Relaxed structures from a DFT study of N2O adsorbed on Rh(111) precovered with 2.5 Me-amd per nm²

They can include metastable forms and reference structures, such as a clean host or a free molecule. Learned potentials proposed many of the starting structures, and made any amorphous part.

A slab (C16H36N10ORh100), relaxed in rev-vdW-DF2 with the first 50 atoms held:
163
Lattice="13.4753 0 0 -6.7377 11.67 0 0 0 27.5" pbc="T T F"
Rh 0 1.556 6
Rh 2.695 1.556 6
Rh 5.39 1.556 6
Rh 8.085 1.556 6
Rh 10.78 1.556 6
Rh -1.347 3.89 6
Rh 1.348 3.89 6
Rh 4.043 3.89 6
Rh 6.738 3.89 6
Rh 9.433 3.89 6
Rh -2.695 6.224 6
Rh 0 6.224 6
Rh 2.695 6.224 6
Rh 5.39 6.224 6
Rh 8.085 6.224 6
Rh -4.043 8.558 6
Rh -1.347 8.558 6
Rh 1.348 8.558 6
Rh 4.043 8.558 6
Rh 6.738 8.558 6
Rh -5.39 10.892 6
Rh -2.695 10.892 6
Rh 0 10.892 6
Rh 2.695 10.892 6
Rh 5.39 10.892 6
Rh 1.348 0.778 8.2
Rh 4.043 0.778 8.2
Rh 6.738 0.778 8.2
Rh 9.433 0.778 8.2
Rh 12.128 0.778 8.2
Rh 0 3.112 8.2
Rh 2.695 3.112 8.2
Rh 5.39 3.112 8.2
Rh 8.085 3.112 8.2
Rh 10.78 3.112 8.2
Rh -1.347 5.446 8.2
Rh 1.348 5.446 8.2
Rh 4.043 5.446 8.2
Rh 6.738 5.446 8.2
Rh 9.433 5.446 8.2
Rh -2.695 7.78 8.2
Rh 0 7.78 8.2
Rh 2.695 7.78 8.2
Rh 5.39 7.78 8.2
Rh 8.085 7.78 8.2
Rh -4.043 10.114 8.2
Rh -1.347 10.114 8.2
Rh 1.348 10.114 8.2
Rh 4.043 10.114 8.2
Rh 6.738 10.114 8.2
Rh 1.349 2.336 10.342
Rh 8.088 4.667 10.344
Rh -0.002 9.335 10.345
Rh 5.391 9.336 10.346
Rh 2.697 0.004 10.371
Rh -1.352 2.343 10.378
Rh 4.047 2.35 10.376
Rh 6.748 2.323 10.372
Rh 9.421 2.326 10.373
Rh -2.678 4.655 10.374
Rh 0.004 4.668 10.371
Rh 2.709 4.66 10.369
Rh 5.393 4.666 10.374
Rh -4.036 7.008 10.355
Rh -1.33 6.993 10.377
Rh 1.345 6.991 10.377
Rh 4.055 6.996 10.375
Rh 6.725 6.995 10.379
Rh -2.695 9.35 10.377
Rh 2.693 9.348 10.375
Rh -5.391 9.352 10.381
Rh -6.724 11.666 10.376
Rh -1.362 11.666 10.376
Rh 1.346 11.667 10.376
Rh 4.032 11.665 10.379
Rh 0.01 1.561 12.509
Rh 2.694 1.576 12.505
Rh 5.39 1.555 12.504
Rh 10.804 1.564 12.506
Rh 1.36 3.878 12.502
Rh 6.76 3.886 12.498
Rh 9.427 3.901 12.514
Rh -2.724 6.233 12.521
Rh 2.684 6.239 12.506
Rh 8.096 6.217 12.517
Rh -4.05 8.523 12.519
Rh -1.352 8.548 12.514
Rh 1.337 8.56 12.506
Rh 4.042 8.562 12.508
Rh 6.736 8.556 12.514
Rh -0.018 10.875 12.504
Rh 5.397 10.89 12.509
Rh 8.095 1.551 12.642
Rh -1.345 3.896 12.642
Rh 4.044 3.898 12.646
Rh -0.008 6.22 12.646
Rh -2.699 10.883 12.638
Rh 5.385 6.222 12.653
Rh -5.379 10.89 12.652
Rh 2.696 10.9 12.655
N 8.165 1.414 14.684
N -1.25 4.04 14.677
N 4.102 4.059 14.688
N -0.002 6.01 14.68
N 5.322 6.047 14.69
N -5.181 10.939 14.69
N -2.849 10.878 14.679
N 2.59 11.06 14.699
H 2.724 2.489 14.811
H 10.824 2.496 14.807
H 6.853 3.037 14.795
H 0.835 7.919 14.834
H 6.131 7.97 14.825
H 3.382 9.128 14.818
H -0.788 10.518 14.774
H 6.216 10.768 14.805
C 8.801 0.438 15.343
C -0.524 4.96 15.322
C 4.793 5.004 15.338
C -4.009 10.969 15.336
C 7.559 2.497 15.45
C 0.731 7.008 15.449
C -1.611 10.809 15.449
C 3.45 3.008 15.462
C 11.561 3.001 15.454
C 6.009 7.078 15.463
C 3.178 9.981 15.488
C 7.066 10.981 15.475
H 1.755 6.668 15.704
H -1.209 2.226 15.812
H 4.169 2.246 15.821
H 8.306 3.235 15.803
H 7.023 6.761 15.772
H 5.401 0.118 15.889
H 0.15 0.31 15.918
H 4.14 10.27 15.952
H 6.987 2.124 16.319
H 2.89 3.412 16.326
H 11.015 3.422 16.319
H 2.492 9.625 16.278
H -1.662 10.051 16.253
H 7.058 10.223 16.28
H 0.2 7.291 16.376
H 5.432 7.383 16.355
C 8.929 0.531 16.85
C -0.279 4.804 16.809
C 4.994 4.885 16.835
C -4.003 11.105 16.844
H -0.315 3.751 17.109
H 0.705 5.2 17.086
H 5.973 5.282 17.128
H 1.885 0.034 17.19
H 9.012 1.577 17.168
H 4.944 3.841 17.161
H -3.085 11.586 17.198
H 3.074 11.662 17.209
H -4.073 10.116 17.329
H 8.044 0.103 17.353
H -1.034 5.35 17.4
H 4.226 5.448 17.393
O 9.122 3.67 19.114
N 10.191 3.175 19.276
N 11.212 2.701 19.421

A slab (C16H36N10ORh100), relaxed in rev-vdW-DF2 with the first 50 atoms held:
163
Lattice="13.4753 0 0 -6.7377 11.67 0 0 0 27.5" pbc="T T F"
Rh 0 1.556 6
Rh 2.695 1.556 6
Rh 5.39 1.556 6
Rh 8.085 1.556 6
Rh 10.78 1.556 6
Rh -1.347 3.89 6
Rh 1.348 3.89 6
Rh 4.043 3.89 6
Rh 6.738 3.89 6
Rh 9.433 3.89 6
Rh -2.695 6.224 6
Rh 0 6.224 6
Rh 2.695 6.224 6
Rh 5.39 6.224 6
Rh 8.085 6.224 6
Rh -4.043 8.558 6
Rh -1.347 8.558 6
Rh 1.348 8.558 6
Rh 4.043 8.558 6
Rh 6.738 8.558 6
Rh -5.39 10.892 6
Rh -2.695 10.892 6
Rh 0 10.892 6
Rh 2.695 10.892 6
Rh 5.39 10.892 6
Rh 1.348 0.778 8.2
Rh 4.043 0.778 8.2
Rh 6.738 0.778 8.2
Rh 9.433 0.778 8.2
Rh 12.128 0.778 8.2
Rh 0 3.112 8.2
Rh 2.695 3.112 8.2
Rh 5.39 3.112 8.2
Rh 8.085 3.112 8.2
Rh 10.78 3.112 8.2
Rh -1.347 5.446 8.2
Rh 1.348 5.446 8.2
Rh 4.043 5.446 8.2
Rh 6.738 5.446 8.2
Rh 9.433 5.446 8.2
Rh -2.695 7.78 8.2
Rh 0 7.78 8.2
Rh 2.695 7.78 8.2
Rh 5.39 7.78 8.2
Rh 8.085 7.78 8.2
Rh -4.043 10.114 8.2
Rh -1.347 10.114 8.2
Rh 1.348 10.114 8.2
Rh 4.043 10.114 8.2
Rh 6.738 10.114 8.2
Rh 4.043 2.334 10.347
Rh 12.126 2.333 10.345
Rh 6.74 7.004 10.343
Rh 0.002 9.335 10.345
Rh 8.091 0.005 10.356
Rh 1.345 2.345 10.375
Rh 6.737 2.35 10.381
Rh 9.432 2.348 10.377
Rh -0.001 4.665 10.376
Rh 2.685 4.663 10.379
Rh 5.404 4.663 10.376
Rh 8.088 4.672 10.372
Rh 10.766 4.664 10.376
Rh -4.037 7.018 10.376
Rh -1.337 6.99 10.373
Rh 1.336 6.993 10.373
Rh 4.039 7.011 10.378
Rh -5.376 9.329 10.369
Rh -2.692 9.333 10.375
Rh 2.712 9.323 10.375
Rh 5.394 9.335 10.371
Rh -4.031 11.664 10.375
Rh -1.361 11.662 10.379
Rh 4.059 11.661 10.377
Rh 6.734 11.658 10.378
Rh 8.078 1.52 12.519
Rh 10.776 1.546 12.511
Rh -0.011 1.559 12.507
Rh 2.694 1.561 12.509
Rh 5.388 1.553 12.515
Rh -1.365 3.875 12.505
Rh 4.05 3.888 12.51
Rh -2.694 6.224 12.506
Rh 2.719 6.232 12.506
Rh 5.401 6.228 12.509
Rh 8.084 6.244 12.506
Rh 6.75 8.547 12.502
Rh -1.326 8.555 12.499
Rh 1.343 8.569 12.513
Rh -5.402 10.907 12.507
Rh 0.01 10.885 12.518
Rh 2.666 10.901 12.522
Rh 9.429 3.881 12.638
Rh 0.012 6.22 12.644
Rh -4.041 8.567 12.645
Rh 4.046 8.564 12.644
Rh 5.381 10.889 12.645
Rh 1.348 3.899 12.656
Rh 6.75 3.888 12.653
Rh -2.701 10.889 12.654
N 6.951 3.928 14.692
N 9.283 3.864 14.679
N 1.236 4.055 14.699
N 0.093 6.089 14.686
N -3.993 8.726 14.687
N 4.149 8.706 14.68
N -2.779 10.718 14.692
N 5.374 10.69 14.681
H 12.902 0.947 14.839
H 4.77 0.97 14.822
H 1.993 2.109 14.818
H 11.346 3.511 14.764
H 4.87 3.774 14.804
H 8.118 7.143 14.8
H 2.761 7.151 14.813
H -1.219 7.712 14.806
C 8.123 3.945 15.338
C 0.727 5.112 15.343
C 4.868 9.632 15.323
C -3.315 9.677 15.339
C 10.522 3.783 15.447
C -0.483 7.194 15.445
C 12.825 0.032 15.45
C 4.631 0.086 15.467
C 1.811 2.968 15.486
C 5.723 3.959 15.479
C 3.503 7.654 15.455
C 8.825 7.676 15.459
H 0.279 7.943 15.737
H -6.355 11.387 15.698
H -3.931 6.926 15.842
H 4.218 6.88 15.794
H -1.1 11.44 15.802
H 2.781 3.241 15.942
H -2.683 4.754 15.907
H 5.554 4.947 15.95
H 10.475 3.007 16.233
H 4.036 0.403 16.343
H 1.124 2.63 16.284
H 5.708 3.179 16.263
H 2.966 8.058 16.334
H 8.243 8.084 16.306
H 12.292 0.298 16.381
H -1.011 6.852 16.353
C 8.132 4.046 16.849
C 0.874 5.21 16.849
C 5.125 9.477 16.809
C -3.14 9.571 16.841
H 5.091 8.424 17.107
H 6.116 9.868 17.071
H 9.05 4.519 17.212
H 7.28 4.632 17.212
H 1.757 4.663 17.197
H 0.973 6.254 17.167
H -3.172 8.526 17.17
H -2.177 9.991 17.153
H 8.068 3.045 17.307
H -0.006 4.787 17.365
H 4.382 10.027 17.411
H -3.934 10.117 17.379
N 0.618 8.932 18.625
N 1.367 9.768 18.8
O 2.148 10.647 18.98
